formula; symmetry; system; functional; remark; result
Mg5IrPt4; P4/mmm; neutral Mg-on-Pt antisite (next to 8 Mg and 6 Pt), 40-atom cell; mBEEF; -; density of states N(E) averaged over approximately E_F ± 0.4 eV 0.357 states/eV per atom
ordered YTe0.5S0.5; P63/mmc, no. 194; point defect Te_{i}[0], supercell of 32 atoms; TM; -; density of states N(E) averaged over approximately E_F ± 0.4 eV 0.332 states/eV per atom
AgSbO3; C2/m, no. 12; point defect Bi_{Sb}, site fraction 1/6; DFT-PBEsol; -; energy of substitution 2.12 eV
AlGa2Ca; Pnma, no. 62; -; WC; -; density of states N(E) averaged over approximately E_F ± 0.4 eV 0.299 states/eV per atom
Ni3Co3Mn2; P4mm, no. 99; point defect V_{Ni}[0] (next to 4 Co, 4 Mn and 4 Ni), supercell of 32 atoms; DFT-PBEsol; doubtful; "density of states N(E) averaged over approximately E_F ± 0.4 eV 1.244 states/eV per atom; degree of spin polarisation around E_F 49.81 %; total spin magnetic moment of the cell 13.82 Bohr magnetons; maximum local spin moment 2.960 Bohr magnetons"
Co4Ni; Immm; (001) surface, 18.3 Å film; hybrid DFT (HSE06); -; electron work function 4.08 eV
NbAlC2; R-3m, no. 166; (11-20)-oriented surface, 9.3-Å-thick slab; DFT (r2SCAN); -; calculated energy band gap 0.00 eV
AuPdBa4; C2/c, no. 15; -; DFT-PBEsol; -; lowest zone-centre optic mode frequency (negative when imaginary) 25.64 1/cm